DFT results

## low-density a-InGaZnO4 (5.24 g/cm³) with interstitial H, mean over samples
HSE06 + transition-state theory with r2SCAN prefactors results
remark: a learned potential made the glass; the activation energy is too high, to judge by measurements
log10 of the effective defect diffusivity in cm²/s at 100 °C, Fermi level at the conduction band minimum, including trapping at charge -1: -17.5
log10 of the effective defect diffusivity in cm²/s at 200 °C, Fermi level at the conduction band minimum, including trapping at charge -1: -14.3
log10 of the effective defect diffusivity in cm²/s at 300 °C, Fermi level at the conduction band minimum, including trapping at charge -1: -12.1
log10 of the effective defect diffusivity in cm²/s at 400 °C, Fermi level at the conduction band minimum, including trapping at charge -1: -10.7